Calculated properties

gaseous Ru(C6H6)2⁺, doublet, cation of: bis(benzene)ruthenium / ωB97X-D3(BJ) / ZPE 5.622 eV
quartz (SiO2) (P3_221, No. 154), P replacing O, spin magnetic moments of 0 and 1 μB in charge states +3 and +2, respectively / hybrid DFT (HSE06) (remark: it has rearranged away from the named sites; one charge is never the lowest (negative U); a lower electronic state was found; an unsure charge correction; one vibration describes it poorly; such values missed their lab check) / HR factor, q = +3, starting at the q = +2 geometry 41 / effective phonon energy ħΩ in charge state +3, along the +3/+2 configuration coordinate 43 meV / HR factor, q = +2, starting at the q = +3 geometry 110 / effective phonon energy ħΩ in charge state +2, along the +3/+2 configuration coordinate 21 meV / emission bandwidth at 0 K for electron capture by a center of charge +3 0.59 eV